ZnCdSe2 in P3m1, (11-20) slab, thickness t = 8.1 Å
functional: PBE
remark: doubtful: it includes the strain energy of another functional's geometry
surface energy: 0.23 J/m2

θ-CuAl2 in I4/mcm, (100) slab, thickness t = 9.0 Å
functional: PBEsol
surface energy: 1.54 J/m2

rubidium graphite (RbC8) in P6/mmm, (10-10) slab, thickness t = 8.6 Å
functional: PET-MAD-S 1.6 (machine-learned potential)
surface energy: 2.68 J/m2

Pb4S3Se in R-3m, (10-10) slab, thickness t = 3.7 Å
functional: PBE
surface energy: 0.37 J/m2

SnPd2Li in Fm-3m, (110) slab, thickness t = 4.4 Å
functional: LDA
remark: doubtful: it includes the strain energy of another functional's geometry
surface energy: 1.09 J/m2

HZO (HfZrO4) in P21, (100) slab, thickness t = 10.1 Å
functional: SevenNet-l3i5+D3(BJ) (machine-learned potential)
surface energy: 1.86 J/m2

low cristobalite (silicon dioxide), (001) slab, thickness t = 8.8 Å
functional: PET-OMAD-S (machine-learned potential)
surface energy: 2.01 J/m2
measured: SiO2 (amorphous): mean surface energy = 0.26 J/m² (296 K, total surface energy (enthalpy), heat of solution)

YRu2Si2 in I4/mmm, (100) surface, 6.2 Å film
functional: PET-OMat-S (machine-learned potential)
surface energy: 2.17 J/m2

Sb4Te3Se3 in Cm, (010) slab, thickness t = 6.2 Å
functional: MACE-MPA-0 (machine-learned potential)
surface energy: 0.23 J/m2

GaAlAs2 in Cm, (010) slab, thickness t = 6.0 Å
functional: r2SCAN
remark: doubtful: it includes the strain energy of another functional's geometry
surface energy: 0.75 J/m2

B2 NiMn in Pm-3m, (110) surface, 10.1 Å film
functional: PBEsol
surface energy: 2.04 J/m2

Ru2TaTi in Pmma, (100) slab, thickness t = 4.4 Å
functional: MACE-MPA-0 (machine-learned potential)
surface energy: 2.00 J/m2

Sn8AuPd in C222, (010) slab, thickness t = 17.7 Å
functional: r2SCAN
remark: doubtful: it includes the strain energy of another functional's geometry
surface energy: 0.37 J/m2

aluminum antimonide (AlSb), (110) slab, thickness t = 13.2 Å
functional: RPBE
surface energy: 0.47 J/m2

HfTiN in Cmmm, (100) surface, 3.5 Å film
functional: revPBE
remark: doubtful: it includes the strain energy of another functional's geometry
surface energy: 2.09 J/m2

gray arsenic, (11-20) slab, thickness t = 9.5 Å
functional: vdW-DF2
remark: doubtful: it includes the strain energy of another functional's geometry
surface energy: 0.57 J/m2

FeCo4 in I4/mmm, (110) surface, 6.9 Å film
functional: revPBE
remark: doubtful: it includes the strain energy of another functional's geometry
surface energy: 2.49 J/m2

NbYN2S in P-6m2, (11-20) slab, thickness t = 3.6 Å
functional: PBEsol
surface energy: 0.90 J/m2

Ti2Hf3N5 in C2/m, (100) slab, thickness t = 9.1 Å
functional: PBE
surface energy: 2.44 J/m2

Ni2CoSi6 in P-3m1, (11-20) slab, thickness t = 3.8 Å
functional: PBE
surface energy: 1.37 J/m2

rock-salt strontium sulphide in Fm-3m, (001) slab, thickness t = 8.9 Å
functional: PBEsol
remark: doubtful: it includes the strain energy of another functional's geometry
surface energy: 0.43 J/m2

CaMg2Bi2 in P-3m1, (0001) surface, 22.8 Å film
functional: r2SCAN
remark: doubtful: it includes the strain energy of another functional's geometry
surface energy: 0.54 J/m2

GaCuSSe in P3m1, (11-20) slab, thickness t = 7.9 Å
functional: PET-OMat-S (machine-learned potential)
surface energy: 0.15 J/m2

LaNaTe2 in R-3m, (10-10) slab, thickness t = 6.6 Å
functional: PET-OMat-S+D3(BJ) (machine-learned potential)
surface energy: 0.71 J/m2